According to r²SCAN, rhombohedral AlZn3Mg2 (space group No. 166) (ε_biax = -0.8% in the (0001) plane) has a cell length a of 5.166 angstrom, a c of 12.86 angstrom, a theoretical density of 4.554 g/cm³, a mean nearest-neighbour distance of 2.737 angstrom, a distance from zinc to the closest atom in its first coordination shell of 2.583 angstrom and a longest Zn bond length in the first coordination shell of 2.611 angstrom.

At the HSE06+D3 level, Te2Se (space group P63mc) shows a cell length a of 4.040 angstrom, a c of 12.67 angstrom, a theoretical density of 6.199 g/cm³, a mean nearest-neighbour distance of 2.873 angstrom, a distance from tellurium to the closest atom in its first coordination shell of 2.822 angstrom and a longest Te bond length in the first coordination shell of 2.977 angstrom.